low-density non-crystalline InGaZnO<sub>4</sub> (mass density 5.53 g/cm³), O atom (bonded to 2 Ga and 1 Zn; 2.35 Å from the defect) at an O vacancy holding one H (charge -1; as H on metal; the missing O was bonded to 1 In and 2 Ga; nearest metals Ga at 1.6 Å, In at 2.1 Å, Ga at 2.5 Å, Zn at 3.4 Å and In at 3.5 Å) by r²SCAN (remark: not checked against measurements; a learned potential made the glass; metals trap two of the electrons, and in HSE06 such forms are almost never as stable as charge +1; includes a lasting rearrangement of the glass; without the cell's charged background, about 0.2 eV higher per unit of positive charge; with the core hole its sign may differ) → O 1s XPS binding energy shift (initial-state approximation) referenced to the mean of all O sites in the defect-free film -0.19 eV, defect-induced initial-state shift in the O 1s binding energy of the same atom -0.33 eV